DFT results

- VTi2Se4Te2 (space group C2/m): r2SCAN+SOC density of states within about 0.2 eV of the Fermi level 0.448 states/eV per atom, largest spin moment on one atom 1.629 μB, largest orbital moment on one atom, in size 0.030 μB
- AlCoCaSi2 (space group I-4m2): mBEEF density of states within about 0.2 eV of the Fermi level 0.513 states/eV per atom
- ordered In0.25Ga0.25Sc0.5N (space group R3m): HISS computed smallest direct gap 3.022 eV
- TiSn2Se6 (space group C2/m): rVV10 (remark: without LO-TO splitting) highest zone-center phonon 243 cm-1